Computed values

DFT (r2SCAN) gives a (110)-oriented Nb3Te surface (space group Pm-3n) an E_ad (intact CH4, r2SCAN) of -0.23 eV. DFT (r2SCAN) gives a neutral vacancy on the N sublattice in MnZr2N3 (space group Immm) a net moment change per monovacancy (ΔM_vac) of 0.00 Bohr magnetons. DFT (r2SCAN) gives Ba3CdNb2O9 (space group P-3m1) an ε_∞ (r2SCAN) of 4.62. phonons alone in r²SCAN, at 300 K gives LaNi2Si (space group R-3m) an electron λ_mfp (300 K, r2SCAN) of 7.6 nm. DFT (r2SCAN) predicts that La2Zn5Sn (space group Cmcm) has a D_calc of 6.96 g/cm^3, an energy above the lowest-energy combination of other phases of 1 meV atom⁻¹, a cohesive energy of the solid of 2.83 eV atom⁻¹ and an electronic DOS g(E_F) of 0.47 per eV per atom. r²SCAN+rVV10 predicts that Ho3CrO6 (space group R-3) has a D_calc of 8.15 g/cm^3 and an energy above the lowest-energy combination of other phases of 34 meV atom⁻¹. DFT (r2SCAN) predicts that a (110)-oriented V3Te surface (space group Pm-3n) has an electron work function of 4.00 eV. DFT (r2SCAN) predicts that a (10-1)-oriented Ag16Ta15TcO48 surface (space group P1) has a surface energy σ of 1.19 J/m².